Within WC, TaCuAl2 in I4/mmm is found to have a D(E) averaged from about 0.2 eV below to about 0.2 eV above EF of 1.105 states/eV per atom and a Fermi-surface average of vF of 2.666 10⁵ m/s.
HfZrTiN3 in P3m1 (biaxially strained by +1% in the (0001) plane) was studied in vdW-DF-C09, where its D(E) averaged from about 0.2 eV below to about 0.2 eV above EF equals 0.337 states/eV per atom.
Within DFT-PBE, Nb3Mo3CuAl in R3 ([11-20]–[0001] shear strain: +3.6%) is found to have a D(E) averaged from about 0.2 eV below to about 0.2 eV above EF of 1.012 states/eV per atom, an E_strain of 6.342 meV/atom and a shear stress of 3.503 GPa.
In2NP in P-6m2 was studied in rVV10 (remark: doubtful), where its D(E) averaged from about 0.2 eV below to about 0.2 eV above EF equals 0.240 states/eV per atom.
Mg2Al5 in C2/m was studied in DFT-PBEsol, where its D(E) averaged from about 0.2 eV below to about 0.2 eV above EF equals 0.430 states/eV per atom.
HfZrC2 in R-3m (-1% biaxial strain in the (0001) plane) was studied in DFT-PBE, where its D(E) averaged from about 0.2 eV below to about 0.2 eV above EF equals 0.147 states/eV per atom, its E_strain equals 4.254 meV/atom and its average in-plane normal stress (+ tensile, − compressive) equals -5.452 GPa.
TiVF6Cl2 in Fm-3m was studied in LAK, where its D(E) averaged from about 0.2 eV below to about 0.2 eV above EF equals 1.619 states/eV per atom, its spin polarisation of the electronic states near the Fermi level equals 25.27 % and its highest spin moment of any atom equals 2.176 Bohr magnetons.
ScGe2TaS6 in Fm-3m was studied in DFT-PBE, where its D(E) averaged from about 0.2 eV below to about 0.2 eV above EF equals 0.316 states/eV per atom.
Within DFT-r2SCAN, Co3BN3 in P4/mmm (remark: not the ground state) is found to have a D(E) averaged from about 0.2 eV below to about 0.2 eV above EF of 0.640 states/eV per atom, a spin polarisation of the electronic states near the Fermi level of -68.55 % and a highest spin moment of any atom of 2.185 Bohr magnetons.
A sheet of TiPtSTe3 was studied in DFT-PBE, where its D(E) averaged from about 0.2 eV below to about 0.2 eV above EF equals 0.244 states/eV per atom.
Within TPSS, HfVSi2 in R-3m (keeping the HfTaSi2 lattice) is found to have a D(E) averaged from about 0.2 eV below to about 0.2 eV above EF of 0.743 states/eV per atom and a Fermi-surface average of vF of 2.939 10⁵ m/s.
zirconium(III) nitride in P6_3/mmc (biaxially strained by +1.6% in the (0001) plane) was studied in WC, where its D(E) averaged from about 0.2 eV below to about 0.2 eV above EF equals 0.255 states/eV per atom.